crystal; symmetry; case; theory; remark; result
the transition state of the gas-phase protolysis Ga(C2H5)2(OH) + H2O → Ga(C2H5)(OH)2 + C2H6; -; singlet path; ωB97X-D3(BJ); -; "Ga-C distance (breaking bond) 2.18 Å; Ga-C Mayer bond order (breaking bond) 0.56; H-O distance (breaking bond) 1.24 Å; H-O Mayer bond order (breaking bond) 0.46; Ga-O distance (forming bond) 1.99 Å; Ga-O Mayer bond order (forming bond) 0.60"
amorphous In-Ga mixed oxide with a molar In-to-Ga ratio of 3:1; -; "O atom (bonded to 2 In and 1 Ga; 3.57 Å from the defect) at interstitial H (charge -1; as a hydroxyl; nearest metals In at 2.5 Å, In at 2.5 Å, In at 2.8 Å, In at 3.0 Å and In at 3.3 Å)"; LAK on r2SCAN geometries; "such values missed their lab check; a learned potential made the glass; it may ionize in a larger cell; metals trap two of the electrons, and in HSE06 such forms are almost never as stable as charge +1; includes a lasting rearrangement of the glass"; quadrupole coupling C_Q of ¹⁷O 5.16 MHz
F–Si(100)(2×1) with one Si–F bond per dimer atom; -; "surface F atom (bonded to Si, and to Zr of the adsorbate; level with the adsorbate-free surface's top heavy atom) beside reacted ZrCp(NMe2)3 (split into C9H17FN2Zr (with F from the slab, on F) and C2H6N (on Si)), surface concentration Γ = 0.85 nm⁻²"; r2SCAN on r2SCAN+rVV10 geometries; other products may be lower; "Bader charge of F (ground state) -0.88 e; Bader charge of F (with the core hole, counting its charge) -0.09 e"
luzonite-type Ga0.75Al0.25As; -; Ti_Al, ordered alloy; DD-RSH-CAM; this method missed its lab check on levels; "zero phonon line (hole capture at charge -1) 1.26 eV; relaxation energy (hole capture at charge -1) 0.11 eV; mean phonon energy (hole capture at charge -1) 27 meV; lower bound on the Huang Rhys factor (hole capture at charge -1) 4.2; classical barrier to nonradiative capture (hole capture at charge -1) 2.94 eV; emission peak if radiative (hole capture at charge -1) 1.15 eV"
one Bi adatom at the triangular-microfaceted B step of the Ir(111) surface; -; -; transition-state theory on PBEsol with r2SCAN+rVV10's prefactor; the same calculation in r2SCAN+rVV10 missed its lab check on barriers; "rate per path of descending the step by a hop (25 °C) 69 s⁻¹; rate per path of descending the step by a hop (100 °C) 8300 s⁻¹; rate per path of descending the step by a hop (250 °C) 1.9e+06 s⁻¹; rate per path of descending the step by a hop (400 °C) 4e+07 s⁻¹"
monoclinic Ga2O3; -; C_O, charge -1, spin 1/2, on the O site with 3 Ga at a mean 1.87 Å, about Cs symmetry, nucleus: O with 3 Ga at 1.84 to 1.95 Å, 2.77 Å from the atom with the most spin; HSE; -; "isotropic ¹⁷O hyperfine coupling a -31.0 MHz; axial ¹⁷O hyperfine coupling b (A∥ = a + 2b) -6.78 MHz; quadrupole coupling eQVzz/h of ¹⁷O 6.58 MHz; field-gradient asymmetry η 0.06; net spin on the atom (in its Voronoi cell) 0.047 electrons; net s spin on the atom (in its PAW sphere) 0.004 electrons"
amorphous InGaZnO_x (In/Ga/Zn molar ratio 1/4/1); -; "O atom (bonded to 1 In and 2 Ga; 3.84 Å from the defect) at an O vacancy (charge +2; the missing O was bonded to 2 Ga and 1 Zn; nearest metals Ga at 1.9 Å, Zn at 2.1 Å, Ga at 2.6 Å, Ga at 3.4 Å and Ga at 3.4 Å)"; LAK on r2SCAN geometries; "such values missed their lab check; a learned potential made the glass; includes a lasting rearrangement of the glass; the sign means little, as η is near 1"; quadrupole coupling C_Q of ¹⁷O -2.32 MHz
gaseous RuOCl; -; name: chlorooxoruthenium; binary-encounter-Bethe (BEB) theory on G0W0 levels//ωB97X-D3(BJ); "not checked against measurements; a ground state's spin is unsure"; "total electron-impact ionization cross section at 10 eV 0.0523 Å²; total electron-impact ionization cross section at 12 eV 0.466 Å²; total electron-impact ionization cross section at 15 eV 1.84 Å²; total electron-impact ionization cross section at 20 eV 4.27 Å²; total electron-impact ionization cross section at 30 eV 7.37 Å²; total electron-impact ionization cross section at 50 eV 9.92 Å²"
TiO2 glass; -; reaction Ti-O + HBr → Ti-Br + H-O of one molecule with one Ti-O bond, at one typical 1.77 Å bond of the attacked TiO6 unit, leaving O shared by 2 Ti with a bond angle of 155°, product-state values; r2SCAN+rVV10; "a learned potential made the glass; other bonds change too; the molecule splits at another bond first; the attacked bond doesn't fully break"; "Bader charge of the attacked Ti 2.26 e; Bader charge of the leaving O -1.27 e; Bader charge of the molecule's Br -0.47 e; Bader charge of the transferred H 0.64 e"
HfO2; Pca21; C on O's site next to Ti on Hf's site, charge -1, spin 1/2, on the O site with 3 Hf at a mean 2.10 Å, about C1 symmetry, nucleus: O with 4 Hf at 2.13 to 2.25 Å, 2.86 Å from the atom with the most spin; HSE; "this charge is never the stable one; the electron may be partly the host's own"; "isotropic ¹⁷O hyperfine coupling a -9.69 MHz; axial ¹⁷O hyperfine coupling b (A∥ = a + 2b) -3.13 MHz; quadrupole coupling eQVzz/h of ¹⁷O -1.22 MHz; field-gradient asymmetry η 0.55; net spin on the atom (in its Voronoi cell) 0.023 electrons; net s spin on the atom (in its PAW sphere) 0.001 electrons"
β-Si3N4(0001) with 6.0 NH2 and 6.0 NH per nm²; -; reaction N-H* + AlH3(NEtMe2) → N-AlH2(NEtMe2)* + H2 (first ligand exchange), 1.50 nm² cell; rev-vdW-DF2//r2SCAN+rVV10; "not checked against measurements; includes a rearrangement after desorption"; desorption energy of the gaseous product -0.28 eV
cadmium-doped GaAlAs2 (P-4m2) with [Cd_Al] = 1.4×10²¹ cm⁻³ (12.5% of that sublattice); -; chemically ordered alloy, periodic neutral impurities, r2SCAN lattice of the undoped host, spin-orbit coupling neglected; TASK on r2SCAN geometries; not checked against measurements; "Fermi level below the valence band edge 0.238 eV; Fermi level below the conduction band edge 2.097 eV"